DFT results

Calculations on a sheet of InGaCl6 with WC (remark: doubtful: it includes the strain energy of another functional's geometry) yield an energy of mixing from InCl3 and GaCl3 as such sheets of 4.191 meV/atom.